W at a Σ3(110) twist GB in bcc Mo (one solute atom per 0.84 nm²) was studied in r2SCAN (remark: this method missed its lab check), where its solute binding energy at the most stable site relative to a substitutional site in bulk Mo, negative if bound equals 0.01 eV.